DFT results

According to HSE06, the BeGeSb2(101) surface in I-42d (terminated by a half layer of Sb, with Be beneath, from the bulk band edges) has an ionization energy of 4.42 eV. At the HSE06 level, the (110) surface of Ag2CdGeTeSe3 in Cm (ending in half a plane of Se over Cd, from the bulk band edges) shows an ionization energy of 5.65 eV. According to r2SCAN+rVV10, the InTeS(001) surface in P21/c (InTeS-terminated, with InTeS beneath, from the bulk band edges) has an ionization energy of 5.32 eV. At the HSE06 level, the (11-20) surface of Rb4CaBr6 in R-3c (ending in 2 Rb over 2 Br, from the bulk band edges) shows an ionization energy of 6.56 eV. At the HSE06 level, the (001) surface of disodium calcium diphosphate (Na2CaP2O7) in P-1 (NaO-terminated, with O beneath, from the bulk band edges) shows an ionization energy of 7.70 eV. At the r²SCAN level, the (100) surface of Ir2S3 in Pbcn (ending in S over Ir, from the bulk band edges) shows an ionization energy of 5.30 eV. According to HSE06, the (101) surface of NdSF in P4/nmm (ending in S over F, from the bulk band edges) (remark: 4f levels left out) has an ionization energy of 6.64 eV. According to HSE06, the CdLi2SiS4(110) surface in Pmn21 (Cd-terminated, with S beneath, from the bulk band edges) has an ionization energy of 6.63 eV. According to r2SCAN+U, the (01-12) surface of delafossite AgFeO2 in R-3m (ending in O over AgFe, from the bulk band edges) has an ionization energy of 5.59 eV. At the HSE06 level, the InGeS3(10-13) surface in P-31m (S-terminated, with S, Ge (out of GeS), S (out of GeS), In, S and S beneath, from the bulk band edges) shows an ionization energy of 6.61 eV. At the HSE06 level, the Na2O2·8H2O(001) surface in C2/c (terminated by OH2 (out of O2H3), with H beneath, from the bulk band edges) shows an ionization energy of 5.99 eV. At the HSE06 level, the MgGaO4B(210) surface in Pnma (terminated by 4 O, with B beneath, from the bulk band edges) shows an ionization energy of 7.50 eV.